Calculated properties

ZnTiO3 (R-3) (R-3 order with 38% unlike pairs) was studied in LAK (remark: doubtful: it includes the strain energy of another functional's geometry), where its energy relative to the R-3 order with 25% unlike pairs equals 33.80 meV/atom.
CdSnO3 (R3c) (R3 order with 100% unlike pairs) was studied in LDA (remark: doubtful: it includes the strain energy of another functional's geometry), where its energy relative to the R-3 order with 25% unlike pairs equals 20.72 meV/atom.
Within SevenNet-l3i5 (machine-learned potential), Zr3PO (R3, No. 146) (62% unlike-species pairs, R3 ordering) is found to have an energy relative to the R-3 order with 25% unlike pairs of 38.05 meV/atom.
magnesium metagermanate (R3, No. 146) (88% unlike-species pairs, R3 ordering) was studied in HSE06, where its energy relative to the R-3 order with 25% unlike pairs equals 77.55 meV/atom.